We ran DFT (r2SCAN) on Ta2VO6 [No. 136] (+3% biaxial strain in (001), no Poisson relaxation) (remark: not the ground state) and found that its average nearest-neighbor distance ⟨dNN⟩ is 2.014 Å, its shortest Ta–X distance (X in the first shell) is 1.988 Å and its maximum first-shell bond length around tantalum is 2.050 Å.

When Ir2Ni4Al2C [No. 123] (lattice parameters set to Ir2Ni4In2C values) is calculated with DFT (r2SCAN), the average nearest-neighbor distance ⟨dNN⟩ is 2.238 Å and the ⟨d⟩ from the Al site to its 12 NNs is 2.743 Å.

When C8H9NSe [No. 2] (+1.5% biaxial strain in (001), no Poisson relaxation) is calculated with rVV10, the average nearest-neighbor distance ⟨dNN⟩ is 1.160 Å, the shortest N–X distance (X in the first shell) is 1.040 Å and the maximum first-shell bond length around nitrogen is 1.040 Å.

We ran DFT (r2SCAN) on Na2ScTiO4 [No. 10] (lattice parameters set to Na2ScCrO4 values) and found that its average nearest-neighbor distance ⟨dNN⟩ is 2.145 Å and its ⟨d⟩ from the Ti site to its 6 NNs is 2.075 Å.